At the HSE06 hybrid DFT level, a Si dangling bond (backed by two Si and one Ge, a centre of the Pb family) with added Br near the interface of SiO2/Si0.75Ge0.25(001) strained to Si (0.9 Å into the Si0.75Ge0.25 from interface 1) (remark: one site in one model; the site was built around H, so may be tight; a lower structure may be missing; not checked against measurements) shows a binding energy of Br relative to a free Br atom (positive if bound), charge state 0 before and after binding of 3.12 eV, a binding energy with respect to free atomic bromine (positive if favorable) for a Fermi level at the Si0.75Ge0.25 valence band edge of 3.12 eV, a binding energy with respect to free atomic bromine for a mid-gap Fermi level in Si0.75Ge0.25 (positive means favourable) of 3.12 eV and a binding energy relative to an isolated Br atom with the Fermi level at the conduction band minimum of Si0.75Ge0.25 (positive = bound) of 2.77 eV.